First-principles data

r2SCAN run on SrAg2SnS4 in I222 finished: volumetric mass density = 4.75 g cm⁻³, ΔE vs. competing phases = -7 meV per atom, cohesive energy per atom = 3.70 eV/atom
r2SCAN+rVV10 run on AcSeBr in P21/c, no. 14 finished: volumetric mass density = 6.00 g cm⁻³, ΔE vs. competing phases = 29 meV per atom, cohesive energy per atom = 5.02 eV/atom
r2SCAN run on YNbN2 in R-3m finished: volumetric mass density = 7.10 g cm⁻³, ΔE vs. competing phases = 89 meV per atom, cohesive energy per atom = 6.59 eV/atom, DOS at the Fermi level = 0.37 per eV per atom
r2SCANh run on ReBe16Sn15As32 in P-4, no. 81 finished: volumetric mass density = 5.31 g cm⁻³, ΔE vs. competing phases = 37 meV per atom